Calculated properties

crystal; symmetry; functional; permittivity at 633 nm (ε1); permittivity at 633 nm (ε2)
Ag₂Au₂Al; Cmc2₁; r2SCAN meta-GGA; -16; 14